Q: What does DFT (r2SCAN) give for rhombohedral Sc₂NiCu₃ (#166)?
A: The hyperbolic bandwidth is 0.00 eV and the mean ε2 over 800–2500 nm (interband only, no Drude term) is 37.

Q: What does r2SCAN+rVV10 give for orthorhombic Cs₂HgCl₄ (cesium tetrachloromercurate) (#62)?
A: The single-crystal elastic constant C44 is 1.9 GPa, the single-crystal elastic constant C55 is 5.2 GPa and the single-crystal elastic constant C66 is 0.0 GPa.